Calculated properties

crystal; space group; system; theory; electron affinity χ [eV]; experimental value
MgSbSe2Br(1 1 0) surface; C2/m; 11.3 Å film; HISS+SOC; 4.0; -
Ba2AuO2Br; R-3m; (11-20) surface, 8.6 Å film; DFT (r2SCAN); 1.1; -
CdGePAs(0 1 0) surface; Cc; 8.2 Å film; PBEsol+D3(BJ); 4.4; -
γ-CuI; F-43m; (110) surface, 12.6 Å film; hybrid DFT (HSE06); 2.7; CuI (F-43m): electron affinity 3 eV